First-principles data

Crystal & Symmetry & Case & Functional & Remark & Phonon frequency (below which 50% of the heat is carried) [THz] & Phonon mean free path (below which 50% of the heat is carried) [nm] \\
\hline
wurtzite zinc oxide & - & B-for-O substitution, RTA at 300 K, 1×10²⁰ cm⁻³ defects in the +3 charge state, B displaced on relaxation into an interstitial–vacancy-like pair, without phonon–carrier scattering & HSE06 (partly with r2SCAN force constants) + T-matrix and Boltzmann transport & the same calculation in r2SCAN missed its lab check on dopants that give free carriers; the defect's scattering is probably a little low; from a small supercell, whose images affect the defect strongly; the force constants are rough & 1.4 & 130 \\
diamond cubic Si & Fd-3m & interstitial Cu, neutral, 1 unpaired electron, 1e20 defects/cm³, 300 K, relaxation-time approximation & HSE06 (partly with r2SCAN force constants) + T-matrix and Boltzmann transport & the same calculation in r2SCAN missed its lab check; leaves out scattering by the defect's spin or reorientation & 2.7 & 280 \\
baddeleyite (zirconia) & - & As-for-O substitution, threefold-coordinated O site, charge state +5, As relaxed off-site into an interstitial–vacancy-like configuration, free-carrier scattering neglected, defect concentration 1×10²⁰ cm⁻³, T = 300 K, RTA & r2SCAN + T-matrix and Boltzmann transport & this method missed its lab check on dopants that give free carriers; the defect's scattering is probably a little low; the host's anharmonic force constants fit less well than usual & 2.8 & 14 \\
rutile germanium dioxide & - & Al in an interstitial position, defect charge +3, conc. 1E20 cm-3, temp. 300 K, relaxation-time approx., w/o free-carrier scattering & r2SCAN + T-matrix and Boltzmann transport & this method missed its lab check on dopants that give free carriers; the defect's scattering is probably a little low & 3.3 & 53 \\